Computed values

[PBEsol] Cu3Al (I4/mmm): basal-plane ρe-ph at 300 K = 4.300 μΩ cm, e-ph resistivity at 300 K (I ∥ c) = 4.896 μΩ cm, electron-phonon interaction constant lambda = 0.278, electron MFP at 300 K = 17.36 nm